Calculated properties

When Si at the In position in Mg2AgInTe4 (space group I-42m, tetragonal) (1 out of 4) is calculated with DFT (r2SCAN), the a-axis lattice constant is 6.517 angstrom, the lattice constant c is 12.67 angstrom, the average distance from the dopant site to its 4 nearest neighbors is 2.683 angstrom and the ΔV_atom/V_atom is -0.960 %.